Task: estimate the PBEsol result for tetragonal CaLuS2 in P4/mmm.
Answer: second-order elastic constant C13 20.41 GPa, second-order elastic constant C33 224.3 GPa, second-order elastic constant C44 39.78 GPa, Poisson's ratio (Voigt–Reuss–Hill average) 0.234, polycrystalline longitudinal sound velocity 5.298 km s⁻¹ and S-wave velocity of the polycrystalline material 3.121 km s⁻¹

Q: What does MVS give for CrB-type NiB (+2.25% [100]/[010] shear strain)?
A: The N(E) within ~0.2 eV of E_F is 0.283 states/eV per atom and the avg. Fermi velocity v_F is 4.619 10⁵ m/s.

Q: What does rev-vdW-DF2 give for trigonal ZrTi in P-3m1 (superlattice period 4 + 4)?
A: The N(E) within ~0.4 eV of E_F is 1.330 states/eV per atom.

Q: What does HSE06 give for Zr4CdAg in P4/mmm?
A: The N(E) within ~0.2 eV of E_F is 0.551 states/eV per atom.

Q: What does LDA give for CaNiC2 in Amm2 (remark: without LO-TO splitting)?
A: The highest optical phonon frequency at Γ is 1536 1/cm.

Task: estimate the MEAM (force field) result for L10 CoPt in P4/mmm (-1% uniaxial strain along [001]).
Answer: E_strain 0.616 meV/atom and uniaxial stress σ (positive in tension) -1.449 GPa

Task: estimate the PBEsol result for Ca3AuN in Pm-3m.
Answer: lowest optical-branch frequency at the BZ center (negative for an imaginary mode) 71.63 1/cm

Q: What does r2SCAN+rVV10 give for ZrPt2S2Te4 in P3m1 (remark: without LO-TO splitting)?
A: The highest optical phonon frequency at Γ is 300 1/cm.

Q: What does r2SCAN0 give for tetragonal CdHgZn2Se4 in I-4?
A: The calculated energy gap is 2.24 eV.

Q: What does PBEsol give for wurtzite-kesterite Ag2ZnSiS4 (under biaxial strain of -1.5% in the (010) plane)?
A: The V/N is 19.9 Å^3/atom.

Task: estimate the evGW0@r2SCAN result for monoclinic Cs2CaCd2S4 in C2/m.
Answer: calculated minimum direct band gap 3.580 eV

Q: What does r2SCAN+rVV10 give for trigonal HfZrPtS6 in P3m1?
A: The calculated energy gap is 0.86 eV.